Computed values

Ga6InP2N2Sb3 in Cm by GGA-PBEsol (remark: doubtful: the cell and its end members may not have kept one structure) => energy of mixing from InGa6P4Sb3 and InGa6N4Sb3 in the Cm structure 55.84 meV/atom
InGa6PN3Sb3 in Cm by PET-OMat-S (machine-learned potential) (remark: doubtful: the cell and its end members may not have kept one structure) => energy of mixing from InGa6P4Sb3 and InGa6N4Sb3 in the Cm structure 56.74 meV/atom